Computed values

We ran r2SCAN meta-GGA on NiAg2Zn5 (I4/mmm) and found that its unit cell dimension a is 4.021 Å, its c-axis lattice parameter is 13.93 Å, its crystal density is 8.867 g/cm3, its nearest-neighbor distance averaged over all atoms is 2.594 Å and its shortest interatomic contact is 2.552 Å.

When Sc substituting for Ti in rock-salt TiN (Fm-3m) (3.7% Sc) is calculated with r2SCAN meta-GGA, the unit cell dimension a is 4.249 Å, the ⟨d_NN⟩ (dopant site, 6-fold coordination) is 2.167 Å and the ΔV/V (per-atom volumes) is 0.638 %.

We ran r2SCAN meta-GGA on Pt3Ag5 (Cmmm) and found that its unit cell dimension a is 7.965 Å, its b-axis lattice constant is 8.275 Å, its c-axis lattice parameter is 3.979 Å, its crystal density is 14.24 g/cm3, its nearest-neighbor distance averaged over all atoms is 2.800 Å and its Pt–neighbour distance averaged over the 12 closest atoms is 2.850 Å.

When B2PAs (I-42d) is calculated with r2SCAN meta-GGA, the unit cell dimension a is 4.659 Å and the c-axis lattice parameter is 9.305 Å.

When Cs2NaFeH6 (P-3m1) is calculated with DFT (PBEsol), the unit cell dimension a is 6.161 Å, the c-axis lattice parameter is 5.516 Å, the crystal density is 3.211 g/cm3, the nearest-neighbor distance averaged over all atoms is 1.950 Å and the shortest interatomic contact is 1.607 Å.

When Mg2CuGa8 (Cmmm) is calculated with r2SCAN meta-GGA, the unit cell dimension a is 5.912 Å, the b-axis lattice constant is 5.916 Å and the c-axis lattice parameter is 10.88 Å.

We ran r2SCAN meta-GGA on VSi2 (P3212) and found that its unit cell dimension a is 4.530 Å and its c-axis lattice parameter is 6.325 Å.

We ran r2SCAN meta-GGA on an antimony substitutional on selenium (Sb_Se) in a sheet of BiSeBr (1 of 12 replaced) and found that its unit cell dimension a is 4.155 Å, its separation of the outermost nuclei along the surface normal is 3.876 Å, its ⟨d_NN⟩ (dopant site, 3-fold coordination) is 3.035 Å and its relative change in area per atom is 0.046 %.

We ran r2SCAN meta-GGA on ordered Sr₀.₂₅Ca₀.₇₅Ag (Pmm2, No. 25) and found that its unit cell dimension a is 4.190 Å, its b-axis lattice constant is 4.652 Å and its c-axis lattice parameter is 11.50 Å.

We ran r2SCAN meta-GGA on a niobium substitutional on tantalum (Nb_Ta) (15-fold site) in mu-Ta₇Ni₆ (1 of 28 replaced) and found that its unit cell dimension a is 4.895 Å, its c-axis lattice parameter is 26.79 Å, its ⟨d_NN⟩ (dopant site, 15-fold coordination) is 2.921 Å and its ΔV/V (per-atom volumes) is 0.031 %.

When As2Se3 (amorphous) is measured, the density is 4.62 g/cm³ (290 K). We ran HSE06+D3 on As₂Se₃ (P-3m1, No. 164) and found that its unit cell dimension a is 3.740 Å, its c-axis lattice parameter is 9.596 Å, its crystal density is 5.526 g/cm3, its nearest-neighbor distance averaged over all atoms is 2.632 Å and its mean interlayer distance is 9.596 Å.

When Li₂PbGeCl₆ (R3, No. 146) is calculated with DFT (PBEsol), the unit cell dimension a is 6.734 Å, the c-axis lattice parameter is 17.77 Å, the crystal density is 3.615 g/cm3, the nearest-neighbor distance averaged over all atoms is 2.506 Å and the Li–neighbour distance averaged over the 6 closest atoms is 2.562 Å.

When CaY₄Pt₅ (P4/mmm, No. 123) is calculated with r2SCAN meta-GGA, the unit cell dimension a is 3.485 Å, the c-axis lattice parameter is 17.44 Å, the crystal density is 10.75 g/cm3, the nearest-neighbor distance averaged over all atoms is 2.983 Å and the shortest interatomic contact is 2.926 Å.

We ran r2SCAN meta-GGA on a two-dimensional structure of Cu₂CrS₄ and found that its unit cell dimension a is 5.242 Å and its separation of the outermost nuclei along the surface normal is 2.549 Å.

When Sc₆AlN₇ (C2/m, No. 12) is calculated with r2SCAN meta-GGA, the unit cell dimension a is 9.920 Å, the b-axis lattice constant is 4.464 Å and the c-axis lattice parameter is 7.016 Å.

When a selenium substitutional on oxygen (Se_O) (4-fold site) in tetragonal SrTiO₃ (I4/mcm, No. 140) (1 of 24 replaced) is calculated with r2SCAN meta-GGA, the unit cell dimension a is 5.673 Å, the c-axis lattice parameter is 7.807 Å, the ⟨d_NN⟩ (dopant site, 2-fold coordination) is 2.342 Å and the ΔV/V (per-atom volumes) is 5.428 %.

When RuWO5 (Pmma) is calculated with r2SCAN meta-GGA, the unit cell dimension a is 6.873 Å, the b-axis lattice constant is 3.732 Å and the c-axis lattice parameter is 6.211 Å.

We ran DFT (PBEsol) on a tungsten substitutional on titanium (W_Ti) in γ′-TiCo₃ (1 of 8 replaced) and found that its unit cell dimension a is 3.529 Å, its ⟨d_NN⟩ (dopant site, 12-fold coordination) is 2.491 Å and its ΔV/V (per-atom volumes) is 0.085 %.

We ran r²SCAN+D3(BJ) on a phosphorus substitutional on arsenic (P_As) in As₂S₅ (C2/c, No. 15) (1 of 8 replaced) and found that its unit cell dimension a is 14.21 Å, its b-axis lattice constant is 8.612 Å, its c-axis lattice parameter is 6.174 Å, its ⟨d_NN⟩ (dopant site, 3-fold coordination) is 2.148 Å and its ΔV/V (per-atom volumes) is -0.635 %.

We ran r2SCAN meta-GGA on BaAlGe (P6₃/mmc, No. 194) and found that its unit cell dimension a is 4.351 Å and its c-axis lattice parameter is 20.83 Å.

When CsNaHgF₆ (P312, No. 149) is calculated with DFT (PBEsol), the unit cell dimension a is 5.902 Å and the c-axis lattice parameter is 6.229 Å.

When N substituting for C (next to 4 Si) in HfWSi2C4 (P3m1) (1 in 16) is calculated with r2SCAN meta-GGA, the unit cell dimension a is 3.185 Å, the c-axis lattice parameter is 11.08 Å, the ⟨d_NN⟩ (dopant site, 4-fold coordination) is 1.958 Å and the ΔV/V (per-atom volumes) is -0.864 %.

We ran HSE06 hybrid DFT on a sulfur substitutional on selenium (S_Se) (site 3 of 4) in wurtz-kesterite Li₂ZnGeSe₄ (1 of 16 replaced) and found that its unit cell dimension a is 6.585 Å, its b-axis lattice constant is 6.872 Å, its c-axis lattice parameter is 10.54 Å, its ⟨d_NN⟩ (dopant site, 4-fold coordination) is 2.377 Å and its ΔV/V (per-atom volumes) is -0.993 %.

When a gold substitutional on nickel (Au_Ni) in ScNi₄Ga (F-43m, No. 216) (1 of 16 replaced) is calculated with r2SCAN meta-GGA, the unit cell dimension a is 6.774 Å, the ⟨d_NN⟩ (dopant site, 6-fold coordination) is 2.505 Å and the ΔV/V (per-atom volumes) is 3.206 %.